Calculated properties

Compound & Symmetry & Functional & Incompressibility [GPa] \\
\hline
RaCN$_2$ & #140 & r²SCAN & 58 \\
Ti$_2$Co$_3$IrIn$_2$ & #129 & r²SCAN & 166 \\
Fe$_3$Si$_4$O$_{12}$ & #2 & r2SCAN+U+rVV10 & 74 \\
Be4BC2 & R-3m & r²SCAN & 213 \\
Li5Cr6O12 & C2/c & r2SCAN+U & 137 \\
FeNbTe & #216 & r²SCAN & 127 \\
NaRaP & #194 & r²SCAN & 33 \\
Be$_3$SiB$_2$ & #166 & r²SCAN & 147 \\
Nb$_3$WC$_4$ & #59 & GGA-PBEsol & 340 \\
ThFe2As2 & I4/mmm & r²SCAN & 116 \\
Bi$_2$B$_6$O$_9$ & #5 & r2SCAN+rVV10 & 41 \\
Ti3O5 & Cc & r2SCAN+U & 193 \\
Co$_2$VSi & #225 & r²SCAN & 242 \\
BaIr2O6 & P-31m & r²SCAN & 96 \\
AgNiFeSnO$_5$ & #29 & r2SCAN+U & 159 \\
Ba$_2$PbWO$_6$ & #225 & r²SCAN & 115 \\
MnIn2GaO6 & P-6m2 & r2SCAN+U & 193 \\
BaMg$_2$Sb$_2$ & #164 & r²SCAN & 40 \\
ZrTe & #109 & r²SCAN & 102 \\
Cs2PtF6 & P-3m1 & r²SCAN & 25 \\
Li6Mn2ON2S & R3m & r²SCAN & 75 \\
BeGeN$_2$ & #33 & r²SCAN & 208 \\
K$_2$O & #189 & r²SCAN & 35 \\
Rb$_7$K$_2$Pt$_2$C$_4$I$_5$ & #12 & r2SCAN+rVV10 & 21 \\